1. Ba3 Ir2 Zn1 (P2_1/c): r²SCAN electrons per atom (filled shells, Ba 5p) 6.0, band centre from the Fermi level (filled shells, Ba 5p) -13.83 eV, electrons per atom (filled shells, Ir 5d) 8.6, band centre from the Fermi level (filled shells, Ir 5d) -2.02 eV, electrons per atom (filled shells, Zn 3d) 10, band centre from the Fermi level (filled shells, Zn 3d) -7.09 eV
2. Ag1 In2 Na3 (Fd-3m): r²SCAN electrons per atom (filled shells, Ag 4d) 9.8, band centre from the Fermi level (filled shells, Ag 4d) -5.06 eV, electrons per atom (filled shells, In 5s) 1.4, band centre from the Fermi level (filled shells, In 5s) -5.19 eV, electrons per atom (filled shells, In 5p) 2.5, band centre from the Fermi level (filled shells, In 5p) -2.17 eV
3. Co1 Cr1 Ge1 (Pnma): r²SCAN electrons per atom (filled shells, Ge 4p) 3.2, band centre from the valence band top (filled shells, Ge 4p) -4.05 eV
4. A-site-ordered perovskite DyCu3Fe4O12: r2SCAN+U electrons per atom (filled shells, O 2p) 5.0, band centre from the valence band top (filled shells, O 2p) -3.04 eV
5. C15H13FN2O3 (P-1): r2SCAN+rVV10 electrons per atom (filled shells, C 2p) 2.7, band centre from the valence band top (filled shells, C 2p) -5.01 eV, electrons per atom (filled shells, H 1s) 0.6, band centre from the valence band top (filled shells, H 1s) -6.14 eV, electrons per atom (filled shells, O 2p) 4.7, band centre from the valence band top (filled shells, O 2p) -3.80 eV
6. Bi1 Cd1 Sb1 (P1): r2SCAN+rVV10 electrons per atom (filled shells, Sb 5s) 1.8, band centre from the Fermi level (filled shells, Sb 5s) -9.11 eV, electrons per atom (filled shells, Sb 5p) 3.6, band centre from the Fermi level (filled shells, Sb 5p) -2.75 eV
7. As1 Cr2 K2 Se6 (C2/m): r2SCAN+rVV10 electrons per atom (filled shells, K 3p) 6.0, band centre from the valence band top (filled shells, K 3p) -14.20 eV, electrons per atom (filled shells, Cr 3d) 4.7, band centre from the valence band top (filled shells, Cr 3d) -2.08 eV, electrons per atom (filled shells, As 4s) 1.8, band centre from the valence band top (filled shells, As 4s) -10.64 eV
8. Mo1 O9 Sn2 Sr3 (C2/m): r2SCAN+U electrons per atom (filled shells, O 2p) 5.2, band centre from the valence band top (filled shells, O 2p) -3.52 eV
9. Na6Zn(SO4)4·2H2O (P-1): r²SCAN electrons per atom (filled shells, Zn 3d) 10, band centre from the valence band top (filled shells, Zn 3d) -3.80 eV, electrons per atom (filled shells, H 1s) 0.4, band centre from the valence band top (filled shells, H 1s) -7.52 eV, electrons per atom (filled shells, S 3p) 1.2, band centre from the valence band top (filled shells, S 3p) -5.84 eV
10. Mn2 O20 Ta6 Zn3 (P1): r2SCAN+U electrons per atom (filled shells, Zn 3d) 9.9, band centre from the valence band top (filled shells, Zn 3d) -5.48 eV, electrons per atom (filled shells, Mn 3d) 5.1, band centre from the valence band top (filled shells, Mn 3d) -2.31 eV, electrons per atom (filled shells, Ta 5d) 2.3, band centre from the valence band top (filled shells, Ta 5d) -5.15 eV
11. Sb1 Sn3 Te4 Y8 (R-3m): r2SCAN+rVV10 electrons per atom (filled shells, Te 5p) 4.6, band centre from the Fermi level (filled shells, Te 5p) -4.00 eV
12. Fe8 Ga1 Ge2 (Immm): r²SCAN electrons per atom (filled shells, Ge 4s) 1.5, band centre from the Fermi level (filled shells, Ge 4s) -9.89 eV, electrons per atom (filled shells, Ge 4p) 3.3, band centre from the Fermi level (filled shells, Ge 4p) -4.32 eV
13. In2 Mg9 Sn1 (P4/mmm): r²SCAN electrons per atom (filled shells, In 5s) 1.7, band centre from the Fermi level (filled shells, In 5s) -5.63 eV, electrons per atom (filled shells, In 5p) 3.6, band centre from the Fermi level (filled shells, In 5p) -2.49 eV, electrons per atom (filled shells, Sn 5s) 1.8, band centre from the Fermi level (filled shells, Sn 5s) -7.46 eV
14. Bi2 Pb2 Te5 (P-3m1): r2SCAN+rVV10 electrons per atom (filled shells, Pb 6s) 1.9, band centre from the Fermi level (filled shells, Pb 6s) -8.02 eV, electrons per atom (filled shells, Pb 6p) 2.0, electrons per atom (filled shells, Bi 6s) 2.0, band centre from the Fermi level (filled shells, Bi 6s) -11.68 eV, electrons per atom (filled shells, Bi 6p) 2.6
15. Ge3 In1 La2 Pt4 (P-4m2): r²SCAN electrons per atom (filled shells, La 5d) 2.1, band centre from the Fermi level (filled shells, La 5d) -2.77 eV, electrons per atom (filled shells, La 4f) 0.2, band centre from the Fermi level (filled shells, La 4f) -2.20 eV, electrons per atom (filled shells, Pt 5d) 9.0, band centre from the Fermi level (filled shells, Pt 5d) -3.71 eV
16. Ba2Ir4Sn3Sb (P-4m2): r²SCAN electrons per atom (filled shells, Ba 5p) 6.0, band centre from the Fermi level (filled shells, Ba 5p) -13.22 eV, electrons per atom (filled shells, Ir 5d) 8.3, band centre from the Fermi level (filled shells, Ir 5d) -2.47 eV, electrons per atom (filled shells, Sn 5s) 1.5, band centre from the Fermi level (filled shells, Sn 5s) -7.86 eV
17. Cr1 Mo1 O6 U1 (P-31c): r2SCAN+U electrons per atom (filled shells, Cr 3d) 4.1, band centre from the valence band top (filled shells, Cr 3d) -2.82 eV, electrons per atom (filled shells, U 6d) 1.6, band centre from the valence band top (filled shells, U 6d) -4.97 eV, electrons per atom (filled shells, U 5f) 2.4, band centre from the valence band top (filled shells, U 5f) -2.98 eV
18. Ag2 Bi1 Sc1 (P4/mmm): r²SCAN electrons per atom (filled shells, Bi 6p) 3.8, band centre from the Fermi level (filled shells, Bi 6p) -3.28 eV
19. C38H32As2 (C2): r2SCAN+rVV10 electrons per atom (filled shells, C 2p) 3.1, band centre from the valence band top (filled shells, C 2p) -4.93 eV, electrons per atom (filled shells, H 1s) 0.7, band centre from the valence band top (filled shells, H 1s) -5.56 eV, electrons per atom (filled shells, As 4s) 1.5, band centre from the valence band top (filled shells, As 4s) -8.81 eV
20. Br5 Cd1 K2 Rb1 (I4/mcm): r2SCAN+rVV10 electrons per atom (filled shells, Br 4p) 5.7, band centre from the valence band top (filled shells, Br 4p) -1.57 eV
21. Cu1 Ru6 Ta5 (Immm): r²SCAN electrons per atom (filled shells, Ta 5d) 3.7, band centre from the Fermi level (filled shells, Ta 5d) -3.91 eV, electrons per atom (filled shells, Ru 4d) 7.3, band centre from the Fermi level (filled shells, Ru 4d) -3.67 eV, electrons per atom (filled shells, Cu 3d) 9.7, band centre from the Fermi level (filled shells, Cu 3d) -2.81 eV
22. Ag6Mo2O7ClF3 (P3m1): r²SCAN electrons per atom (filled shells, Cl 3p) 5.5, band centre from the valence band top (filled shells, Cl 3p) -3.61 eV, electrons per atom (filled shells, F 2p) 5.7, band centre from the valence band top (filled shells, F 2p) -4.15 eV
23. Ag1 C2 Ga1 V4 (P-6m2): r²SCAN electrons per atom (filled shells, V 3d) 3.9, band centre from the Fermi level (filled shells, V 3d) -2.56 eV, electrons per atom (filled shells, Ag 4d) 9.8, band centre from the Fermi level (filled shells, Ag 4d) -5.06 eV, electrons per atom (filled shells, Ga 4s) 1.2, band centre from the Fermi level (filled shells, Ga 4s) -6.61 eV
24. RhCuAl2 (Cmme): r²SCAN electrons per atom (filled shells, Rh 4d) 8.5, band centre from the Fermi level (filled shells, Rh 4d) -3.66 eV, electrons per atom (filled shells, Cu 3d) 9.7, band centre from the Fermi level (filled shells, Cu 3d) -4.07 eV, electrons per atom (filled shells, Al 3p) 2.3, band centre from the Fermi level (filled shells, Al 3p) -4.78 eV
25. Al1 Ca2 Mg1 (Fm-3m): r²SCAN electrons per atom (filled shells, Al 3p) 3.6, band centre from the Fermi level (filled shells, Al 3p) -1.24 eV
26. As1 Pd8 Si2 (C2/m): r²SCAN electrons per atom (filled shells, Pd 4d) 9.3, band centre from the Fermi level (filled shells, Pd 4d) -3.27 eV, electrons per atom (filled shells, Si 3p) 2.7, band centre from the Fermi level (filled shells, Si 3p) -4.67 eV, electrons per atom (filled shells, As 4s) 1.6, band centre from the Fermi level (filled shells, As 4s) -12.14 eV
27. Au1 Ge3 La1 (Cmcm): r²SCAN electrons per atom (filled shells, Ge 4s) 1.5, band centre from the Fermi level (filled shells, Ge 4s) -8.61 eV, electrons per atom (filled shells, Ge 4p) 2.7, band centre from the Fermi level (filled shells, Ge 4p) -3.69 eV
28. Pd5Pt2Au (C2/m): r²SCAN electrons per atom (filled shells, Pd 4d) 9.2, band centre from the Fermi level (filled shells, Pd 4d) -2.59 eV, electrons per atom (filled shells, Pt 5d) 9.0, band centre from the Fermi level (filled shells, Pt 5d) -2.73 eV, electrons per atom (filled shells, Au 5d) 9.7, band centre from the Fermi level (filled shells, Au 5d) -4.19 eV
29. Nb2CSe (P63/mmc): r²SCAN electrons per atom (filled shells, Nb 4d) 4.1, band centre from the Fermi level (filled shells, Nb 4d) -3.95 eV, electrons per atom (filled shells, C 2p) 3.2, band centre from the Fermi level (filled shells, C 2p) -4.84 eV, electrons per atom (filled shells, Se 4p) 4.5, band centre from the Fermi level (filled shells, Se 4p) -5.06 eV
30. Cl4 In1 La1 (Pnma): r2SCAN+rVV10 electrons per atom (filled shells, La 5d) 1.5, electrons per atom (filled shells, La 4f) 0.2, band centre from the valence band top (filled shells, La 4f) -3.00 eV, electrons per atom (filled shells, In 5s) 1.9, band centre from the valence band top (filled shells, In 5s) -2.07 eV, electrons per atom (filled shells, In 5p) 0.7
31. CaPd3Ga2 (P6/mmm): r²SCAN electrons per atom (filled shells, Pd 4d) 9.3, band centre from the Fermi level (filled shells, Pd 4d) -3.45 eV, electrons per atom (filled shells, Ga 4s) 1.2, band centre from the Fermi level (filled shells, Ga 4s) -6.92 eV, electrons per atom (filled shells, Ga 4p) 2.3, band centre from the Fermi level (filled shells, Ga 4p) -3.31 eV
32. C2H6N8O4 (P-1): r2SCAN+rVV10 electrons per atom (filled shells, C 2p) 2.6, band centre from the valence band top (filled shells, C 2p) -5.42 eV, electrons per atom (filled shells, H 1s) 0.6, band centre from the valence band top (filled shells, H 1s) -6.54 eV, electrons per atom (filled shells, O 2p) 4.4, band centre from the valence band top (filled shells, O 2p) -3.21 eV